Computed values

Y2ScIn [P4/mmm, #123] was studied in DFT (r2SCAN), where its nearest neighbours (Y–In) equals 3.36 Å and its nearest neighbours (Y–Sc) equals 3.36 Å.
Within DFT (r2SCAN), CuAgIn2 [Amm2, #38] is found to have a nearest neighbours (Cu–Ag) of 2.68 Å, a nearest neighbours (Cu–In) of 2.72 Å and a nearest neighbours (Ag–In) of 2.84 Å.
Y6Sn5 [Ibam] was studied in DFT (r2SCAN), where its nearest neighbours (Y–Sn) equals 2.98 Å.
Within DFT (r2SCAN), Rb4Au7Sn2 [R-3m, #166] is found to have a nearest neighbours (Au–Sn) of 2.62 Å, a nearest neighbours (Au–Au) of 2.76 Å and a nearest neighbours (Rb–Au) of 3.61 Å.
Within DFT (r2SCAN), ZrPd3Zn2 [P-3m1] is found to have a nearest neighbours (Pd–Zn) of 2.53 Å and a nearest neighbours (Zr–Pd) of 2.73 Å.
KCdCrCl6 [P-31c, #163] was studied in r2SCAN+U+rVV10, where its nearest neighbours (Cr–Cl) equals 2.36 Å, its nearest neighbours (Cd–Cl) equals 2.62 Å and its nearest neighbours (K–Cl) equals 3.07 Å.
SrAg7Al5 [Imm2, #44] was studied in DFT (r2SCAN), where its nearest neighbours (Al–Al) equals 2.68 Å, its nearest neighbours (Ag–Al) equals 2.69 Å and its nearest neighbours (Sr–Ag) equals 3.14 Å.
C6H10N2Na2O10S2Zn [P21/c] was studied in r2SCAN+rVV10, where its nearest neighbours (N–H) equals 1.02 Å, its nearest neighbours (C–H) equals 1.09 Å, its nearest neighbours (C–O) equals 1.25 Å, its nearest neighbours (O–S) equals 1.47 Å, its nearest neighbours (Zn–O) equals 2.06 Å and its nearest neighbours (Na–O) equals 2.28 Å.